First-principles data

We ran r2SCAN molecular dynamics on one impact of a neutral 25 eV Ar atom on β-Si3N4(0001) (clean, reconstructed surface) (incident along the normal, aimed at a point 0.1 Å from the highest atom, which is N, on a line that passes 0.10 Å from N at the top and 1.47 Å from Si 0.6 Å below the top, slab at 0 K) (remark: one trajectory, not a mean) and found that its kinetic energy of all atoms neither sputtered nor reflected at the end of the run (534 fs) is 3.43 eV, its potential-energy increase ΔE_p in the final frame, at 534 fs is 3.71 eV and its energy extracted by the damping forces emulating the rest of the solid over the whole 534 fs run is 16.89 eV.

When one impact of a neutral 25 eV Ar atom on aminated monoclinic HfO2(001), with 3.8 bridging NH2 and 3.8 bridging OH per nm², after adding 3.8 HF per nm² (incident along the normal, on a line that passes 0.12 Å from F 0.3 Å above the top and 1.94 Å from Hf 0.8 Å below the top, slab at 0 K) is calculated with r2SCAN molecular dynamics (remark: the total energy wasn't well conserved; one trajectory, not a mean), the kinetic energy of all atoms neither sputtered nor reflected at the end of the run (397 fs) is 6.32 eV, the potential-energy increase ΔE_p in the final frame, at 397 fs is 7.39 eV and the energy extracted by the damping forces emulating the rest of the solid over the whole 397 fs run is 11.06 eV.

We ran r2SCAN molecular dynamics on one impact of a neutral 25 eV F atom on single layer of MoS2 (incident along the normal, on a line that passes 1.44 Å from S at the top and 1.89 Å from S at the top, slab at 0 K) (remark: one trajectory, not a mean) and found that its kinetic energy of all atoms neither sputtered nor reflected at the end of the run (290 fs) is 6.26 eV, its potential-energy increase ΔE_p in the final frame, at 290 fs is 3.90 eV and its energy extracted by the damping forces emulating the rest of the solid over the whole 290 fs run is 0.43 eV.

We ran r2SCAN molecular dynamics on one impact of a neutral 50 eV Kr atom on p(2×2)-reconstructed clean Si(100) with buckled dimers (incident along the normal, aimed at a point 0.1 Å from the highest Si atom, on a line that passes 0.10 Å from Si at the top and 1.82 Å from Si 1.4 Å below the top, slab at 0 K) (remark: the slab is thin for this impact; one trajectory, not a mean) and found that its kinetic energy of all atoms neither sputtered nor reflected at the end of the run (539 fs) is 8.55 eV, its potential-energy increase ΔE_p in the final frame, at 539 fs is 19.48 eV and its energy extracted by the damping forces emulating the rest of the solid over the whole 539 fs run is 21.66 eV.

We ran r2SCAN molecular dynamics on one impact of a neutral 25 eV H atom on bare TiN(100) (incident along the normal, aimed at a point 0.1 Å from the highest Ti atom, on a line that passes 0.10 Å from Ti 0.2 Å below the top and 0.10 Å from N 2.2 Å below the top, slab at 0 K) (remark: the pseudopotentials make the closest collision's repulsion too high; one trajectory, not a mean; leaves out the loss to the electrons, which may be larger) and found that its kinetic energy of all atoms neither sputtered nor reflected at the end of the run (73 fs) is 0.66 eV, its potential-energy increase ΔE_p in the final frame, at 73 fs is 0.85 eV and its energy extracted by the damping forces emulating the rest of the solid over the whole 73 fs run is 0.02 eV.